First-principles data

The band of the C-H stretch of CH bonded to two C and Hf (8 modes per cell) at the reacting site after the step O-H* + Hf(MeCp)2Me(OMe) → O-Hf(MeCp)2Me* + MeOH on α-cristobalite SiO2(101) with a single-silanol density of 4.9 nm⁻² (1.6 nm² cell) was studied in r²SCAN+rVV10 (remark: such values missed their lab check in r2SCAN+rVV10; the product may have lower forms), where its lowest harmonic frequency in the band equals 3201 cm-1, its position of the band's highest-lying mode in the harmonic approximation equals 3235 cm-1, its harmonic infrared absorption frequency for surface-normal polarisation equals 3224 cm-1 and its harmonic frequency ω as probed by a surface-parallel IR field equals 3219 cm-1. The band of the bend of SiH bonded to three Si (4 modes per cell) at the reacting site after the step SiHCl3(g) → SiHCl2* + Cl* (at two neighbouring top atoms (bare Si and bare Si)) on otherwise H-terminated Si(111) (1.2 nm² cell) was studied in r²SCAN+rVV10 (remark: the product may have lower forms), where its lowest harmonic frequency in the band equals 616 cm-1 and its position of the band's highest-lying mode in the harmonic approximation equals 640 cm-1. Within r²SCAN+rVV10, the band of the Si-O stretch of OH bonded to Si (2 modes per cell) at the reacting site before the step O-H* + SiMe3(NMe2) → O-SiMe3* + HNMe2 on β-Si3N4(0001) surface terminated with 6.0 OH and 6.0 NH per nm² (1.5 nm² cell) (remark: such values missed their lab check in r2SCAN+rVV10) is found to have a lowest harmonic frequency in the band of 917 cm-1 and a position of the band's highest-lying mode in the harmonic approximation of 923 cm-1.